Simulation summary

* MgHfIr2 [Fm-3m], (110) surface, 6.7 Å film: r²SCAN γ_surf 2.25 J/m^2